## α-gallium mononitride, Mn–F defect pair (Mn(Ga)–F(i)), q = +2, S = 1/2, approximate Cs symmetry
PBEsol on HSE06 geometries results
remark: may be spin-contaminated
net spin on all the F atoms: -0.02 electrons
net spin on all the Ga atoms: 0.05 electrons
net spin on all the Mn atoms: 0.95 electrons
net spin on all the N atoms: 0.01 electrons

## monoclinic zirconium(IV) oxide, F–Ti defect pair (FO–TiZr), q = 0, S = 1/2, 3-fold coordinated O site with a mean Zr–O distance of 2.09 Å, approximate C1 symmetry
r2SCAN on HSE06 geometries results
net spin on all the F atoms: 0.01 electrons
net spin on all the O atoms: 0.07 electrons
net spin on all the Ti atoms: 0.87 electrons
net spin on all the Zr atoms: 0.04 electrons